Simulation summary

1. β-Ga2O3 (C2/m, no. 12), Li substitutional on Ga paired with a N substitutional on O (Li_Ga–N_O), charge +1, spin 1, on the Ga site with 4 O at a mean 1.84 Å and the O site with 3 Ga at a mean 1.91 Å, about C1 symmetry, nucleus: Ga with 4 O at 1.80 to 1.99 Å, 2.74 Å from the atom with the most spin: PBEsol on HSE06 geometries CQ(⁶⁹Ga) 57.7 MHz, integrated spin magnetization in the atom's Voronoi volume 0.033 electrons
2. alpha-GaN, Os substitutional on Ga (Os_Ga), charge 0, spin 1/2, about Cs symmetry, nucleus: Ga with 4 N at 1.95 to 1.96 Å, 3.21 Å from the atom with the most spin: DD-PBE0 on HSE06 geometries CQ(⁶⁹Ga) 4.17 MHz, integrated spin magnetization in the atom's Voronoi volume 0.008 electrons